DFT results

With r2SCAN+D3(BJ), we obtain for PtHf<sub>2</sub>Se<sub>4</sub>Te<sub>2</sub> (No. 8) an atomic volume of 26 A^3/atom.
Calculations on CsKAg2O4 (C2) with HSE06 hybrid DFT yield an atomic volume of 24 A^3/atom.
Calculations on In<sub>2</sub>PBi (No. 156) with PET-MAD-S 1.6 (machine-learned potential) yield an atomic volume of 32 A^3/atom.
Calculations on ZrPSe (No. 71) with PET-OMat-S (machine-learned potential) yield an atomic volume of 19 A^3/atom.